Simulation summary

Task: estimate the DFT (LDA) result for Ru3CoNi4 in P4/mmm, tetragonal.
Answer: net magnetic moment μ 0.30 μB/atom

Q: What does vdW-DF give for MnPtCu2 in P4/mmm, tetragonal (at a pressure of 7.5 GPa)?
A: The net magnetic moment μ is 1.14 μB/atom.

Q: What does DFT-HSE06 give for KLiVF6 in P312, trigonal?
A: The net magnetic moment μ is 0.11 μB/atom.

Task: estimate the LDA+SOC result for Co7Sn in Fm-3m, cubic.
Answer: net magnetic moment μ 1.14 μB/atom

Q: What does r2SCAN+rVV10 give for MoSn2S4Se2 in C2/m, monoclinic?
A: The net magnetic moment μ is 0.22 μB/atom.

Q: What does DFT-HSE06 give for LaCr4Se8 in R-3m (spins ferromagnetic)?
A: The net magnetic moment μ is 0.86 μB/atom.

Task: estimate the vdW-DF-cx result for BaMn2Sn2 in I4/mmm.
Answer: net magnetic moment μ 0.00 μB/atom

Task: estimate the DFT-r2SCAN result for CrAu4 in I4/m (spins up-up-down).
Answer: net magnetic moment μ 0.27 μB/atom

Q: What does HSEsol give for CsCl-type TiAu (remark: doubtful)?
A: The net magnetic moment μ is 0.67 μB/atom.

Task: estimate the DFT-r2SCAN result for Co7Cu in Fm-3m, cubic.
Answer: net magnetic moment μ 1.61 μB/atom

Q: What does LDA (VWN) give for PuGe3 in Pm-3m, cubic (remark: not the ground state)?
A: The net magnetic moment μ is 0.00 μB/atom.

Q: What does DFT-PBEsol give for MnPt4CoNi3 in Imm2, orthorhombic (under biaxial strain of +1% in the (001) plane)?
A: The net magnetic moment μ is 0.89 μB/atom.

Task: estimate the PBEsol+SOC result for LaCoAs in I41md (on the lattice of LaPtAs).
Answer: net magnetic moment μ 0.22 μB/atom

Q: What does DFT-r2SCAN give for C6H18Cr2N12 in R-3, rhombohedral (at a pressure of 1 GPa)?
A: The net magnetic moment μ is 0.16 μB/atom.

Task: estimate the MGGAC result for TaMoCo5Ni in P4/mmm, tetragonal.
Answer: net magnetic moment μ 0.25 μB/atom

Task: estimate the DFT-HSE06 result for VSnO4 in I41md, tetragonal (up-down-up-down spin configuration).
Answer: net magnetic moment μ 0.00 μB/atom

Task: estimate the rMGGAC result for KNiRhCl6 in P-31c, trigonal.
Answer: net magnetic moment μ 0.22 μB/atom

Q: What does TM give for TaCo4Al3 in I4/mmm, tetragonal?
A: The net magnetic moment μ is 0.27 μB/atom.

Q: What does DFT-r2SCAN give for FeNiF6 in R-3, rhombohedral (at a pressure of 8 GPa)?
A: The net magnetic moment μ is 0.75 μB/atom.

Task: estimate the DFT-HSE06 result for Mn2MoN in R3m, rhombohedral.
Answer: net magnetic moment μ 1.27 μB/atom

Task: estimate the DFT-r2SCAN result for CuAlF6 in P-3, trigonal (under biaxial strain of -2.4% in the (0001) plane) (remark: doubtful).
Answer: net magnetic moment μ 0.08 μB/atom

Q: What does DFT-r2SCAN give for Co3PtPdNi7 in Fmmm, orthorhombic?
A: The net magnetic moment μ is 1.01 μB/atom.

Task: estimate the HSE03 result for Y5CoHg4 in P4/mmm, tetragonal (at a pressure of 2 GPa).
Answer: net magnetic moment μ 0.07 μB/atom

Task: estimate the DFT-PBEsol result for Mo2Co3 in P3m1 (at 12 GPa) (remark: doubtful).
Answer: net magnetic moment μ 0.41 μB/atom